DFT results

- amorphous InGaZnO4, Ga atom (bonded to 4 O at 1.82 to 1.86 Å), defect-free, quenched sample 5: LAK on r2SCAN geometries (remark: such values missed their lab check; a learned potential made the glass) nuclear quadrupole coupling constant C_Q of ⁷¹Ga 10.7 MHz
- amorphous In-Ga-Zn oxide (In:Ga:Zn = 1:3:2), Ga atom (with a share of the trapped electrons; neighbours O at 1.88, 1.89 and 1.95 Å; nearest metal Ga at 2.57 Å; 1.76 Å from the defect) at an O vacancy (charge 0; the missing O was bonded to 2 Ga and 1 Zn; nearest metals Ga at 1.5 Å, Ga at 1.8 Å, Zn at 2.7 Å, Ga at 3.4 Å and Zn at 3.5 Å): HSE06 on r2SCAN geometries (remark: such values missed their lab check; a learned potential made the glass) nuclear quadrupole coupling constant C_Q of ⁷¹Ga -21.8 MHz, EFG asymmetry parameter η 0.73
- amorphous Ga2O3, Ga atom (bonded to 4 O; 2.97 Å from the defect) at interstitial H (charge -1; as H on metal; nearest metals Ga at 1.6 Å, Ga at 2.8 Å, Ga at 2.9 Å, Ga at 3.0 Å and Ga at 3.2 Å): LAK on r2SCAN geometries (remark: such values missed their lab check; a learned potential made the glass; usually not the lowest form at this charge) nuclear quadrupole coupling constant C_Q of ⁷¹Ga 22.8 MHz
- a-In–Ga–Zn–O with cation ratio In:Ga:Zn = 1:3:6, Ga atom (bonded to 4 O at 1.81 to 1.86 Å), pristine structure from quench run 1: LAK on r2SCAN geometries (remark: such values missed their lab check; a learned potential made the glass) nuclear quadrupole coupling constant C_Q of ⁷¹Ga 14.8 MHz